First-principles data

When a surface Ta atom (bonded to 5 N, and to O of the adsorbate; level with the adsorbate-free surface's top heavy atom) beside intact adsorbed NO on adsorbate-free cubic-phase TaN(100) with structural distortion (adsorbed at a surface density of 0.65 × 10¹⁴ per cm²) is calculated with RPBE ΔSCF on r²SCAN+rVV10 geometries (remark: its lab check passed, but had no case like this; the thin slab distorts; the surface is metastable, as it has a lower form; the slab is probably too thin, so it may be 0.4 eV off; a bond of the surface opens), the E_B(Ta 4f7/2) − E_B(substrate Ta 4f7/2) is 0.28 eV.